## [Cu(C<sub>4</sub>H<sub>13</sub>N<sub>3</sub>)(H<sub>2</sub>O)<sub>2</sub>]²⁺(aq), square pyramidal, doublet, ligand bound by 3 amine N; ligand, in any protonation state: diethylenetriamine
B3LYP-D4/C-PCM with 12 explicit outer waters results
mean bond length from Cu to the ligand's amine N: 2.037 Å
mean bond length from Cu to water: 2.166 Å
number of hydrogen bonds donated to the outer waters: 7
number of hydrogen bonds accepted from the outer waters: 2

## diamond cubic Si (Fd-3m), Fe<sub>Si</sub>, charge 0, spin 2, about Cs symmetry, nucleus: Si with 4 Si at 2.34 to 2.36 Å, 3.92 Å from the atom with the most spin, mean of 3 alike
HSE results
net spin on the atom (in its Voronoi cell): 0.024 electrons
net s spin on the atom (in its PAW sphere): 0.002 electrons
net p spin on the atom (in its PAW sphere): 0.008 electrons
net d spin on the atom (in its PAW sphere): 0.001 electrons

## hydroxylated monoclinic ZrO2(-111), with 4.5 bridging OH per nm², reaction O-[C3H9Si]* + MoO2Cl2 → O-MoO2Cl* + [C3H9Si]Cl at a full inhibitor layer of (dimethylamino)trimethylsilane (bound by SiMe3(NMe2) + H* → SiC3H9* + C2H7N; 3.0 per nm²), 1.33 nm² cell
r2SCAN+rVV10 results
remark: not checked against measurements; the top may be a constrained point on the way into the layer
transition-state energy (relative to the separated reactants): 0.61 eV

## heavily In-doped 4H-SiC (P6_3mc) with 2.08% substitution on the C sublattice (1.0×10²¹ cm⁻³), periodic array of neutral dopants, site beside 4 Si (hexagonal), at the undoped r2SCAN lattice, site symmetry 3m, no spin-orbit coupling
LAK on r2SCAN geometries results
remark: not checked against measurements; another form is close in energy, and other methods may prefer it
calculated mean energy of the majority-spin In p level in the gap (above the valence band edge): 1.36 eV
calculated bottom of the majority-spin In p level in the gap (above the valence band edge): 1.26 eV
calculated top of the majority-spin In p level in the gap (above the valence band edge): 1.47 eV
filling of the majority-spin In p level in the gap: 100 %
share on In of the majority-spin In p level in the gap: 32 %

## amorphous GaZnO_x (Ga/Zn = 1/1), O atom (neighbours Ga at 1.85 Å (which has 3 O), Ga at 1.89 Å (4 O), Zn at 1.93 Å (4 O); 3.13 Å from the defect) at an O vacancy (charge +1; the missing O was bonded to 2 Ga and 1 Zn; nearest metals Ga at 1.9 Å, Ga at 1.9 Å, Ga at 3.5 Å, Ga at 3.6 Å and Zn at 3.6 Å)
HSE06 on r2SCAN geometries results
remark: a learned potential made the glass; the structure isn't a minimum in HSE06; this form is never the stable one in HSE06
net s spin on the atom (in its PAW sphere): 0.005 electrons
net p spin on the atom (in its PAW sphere): 0.056 electrons

## a-In-Ga-Zn-O (In:Ga:Zn = 3:2:1) containing an F_i defect, at a site where it rests at charge -1 as a fluoride ion, with F bonded to Zn at 2.07 Å, Ga at 2.16 Å, In at 2.33 Å, Fermi level at the conduction band minimum, against ½F2
r²SCAN results
remark: a learned potential made the glass; not checked against measurements; one site in one model
formation energy (charge -1): -3.02 eV

## monolayer MoS<sub>2</sub> capped with amorphous HfO<sub>2</sub>, O atom (bonded to 1 O at 1.44 Å and 1 Hf at 2.02 Å with an angle of 107°; 0.0 Å from the defect's centre; 2.4 Å into the amorphous HfO2 from the interface) at an O dangling bond (backed by one Hf) (charge +1; 2.4 Å into the amorphous HfO2 from the interface) in a stack
r2SCAN ΔSCF on HSE06+D3(BJ) geometries results
remark: atoms' shifts narrowly missed their lab check; one small model of the interface; atoms move off their sites
core-level O 1s binding-energy shift (relative to the same atom without the defect): 1.57 eV

## the gas-phase dissociative electron attachment e⁻ + Ge(O)H2 → GeH2 + O⁻
r2SCAN-D4//ωB97X-D3(BJ) results
remark: not checked against measurements
thermochemical threshold energy at 0 K: 3.21 eV

## electron-attachment-induced N<sub>2</sub> loss from gas-phase W(CO)<sub>3</sub>(N<sub>2</sub>) giving W(CO)<sub>3</sub>⁻
r2SCAN-D4//ωB97X-D3(BJ) results
remark: not checked against measurements
thermochemical threshold energy at 0 K: -0.65 eV

## germanium-doped tetragonal ZrO<sub>2</sub> (space group P42/nmc) with clustered, neighbouring dopants occupying 12.5% of the cation sites, stress-free, Zr28Ge4O64 cell
r2SCAN+rVV10 results
remark: this method missed its lab check
mean static permittivity (at fixed strain): 36.4
lowest principal static permittivity (at fixed strain): 18.9
middle principal static permittivity (at fixed strain): 43.5
highest principal static permittivity (at fixed strain): 46.9

## bare Mo(110), N atom (bonded to N and O, and to 2 Mo of the surface) of intact adsorbed N2O, coverage 0.89 per nm²
r2SCAN on r2SCAN+rVV10 geometries results
remark: at best metastable, as a reacted form is lower
Bader charge of N (ground state): -0.27 e
Bader charge of N (with the core hole, counting its charge): -0.47 e
adsorbate's gain of Bader electrons with the core hole (which overstates the charge transfer): 0.91

## the gas-phase ion-pair formation e⁻ + SnF3Cl → SnF2Cl⁺ + F⁻ + e⁻
PBE0-D3(BJ)//ωB97X-D3(BJ) results
remark: not checked against measurements
thermochemical threshold energy at 0 K: 10.73 eV

## polar orthorhombic (Pca21) HfO2 with Ti on 6.25% of the cation sites, (111) film at 0% biaxial strain, one quasi-random Hf30Ti2O64 cell, uniform polarization reversal with the polar and spacer layers swapping roles
LDA results
remark: the same calculation in r2SCAN+rVV10 missed its lab check; real films switch at far lower fields
intrinsic coercive field from the path's steepest slope (forward): 14.6 MV/cm
intrinsic coercive field from the path's steepest slope (backward): 14.6 MV/cm

## bare W(110), WOCl4 adsorbed, 1.13 nm² cell
rev-vdW-DF2//r2SCAN+rVV10 results
remark: this method missed its lab check on desorption; the adsorbed molecule has a nearly broken bond
molecular adsorption energy (negative if bound): -4.69 eV

## interstitial H near the interface of SiO2 on Si(111), 9.0 Å into the Si from interface 2, bonded to 2 Si at charge +1, bonded to 1 Si at charge -1
TASK results
remark: one site in one model; the same calculation in HSE06 missed its lab check
transition level above valence band of Si (+1/-1): 0.66 eV

## SnLiS<sub>2</sub> (R-3m), r2SCAN structure
r2SCAN + Boltzmann transport with a constant mean free path results
remark: not checked against measurements; the lattice has imaginary phonons at 295 K in one or more functionals
transverse orbital magnetoresistance Δρ/ρ (averaged over three axes, with field times mean free path at 100 T nm): 0.25 %
transverse orbital magnetoresistance Δρ/ρ (averaged over three axes, with field times mean free path at 1000 T nm): 17 %
longitudinal orbital magnetoresistance Δρ/ρ (averaged over three axes, with field times mean free path at 100 T nm): 0.20 %
longitudinal orbital magnetoresistance Δρ/ρ (averaged over three axes, with field times mean free path at 1000 T nm): 13 %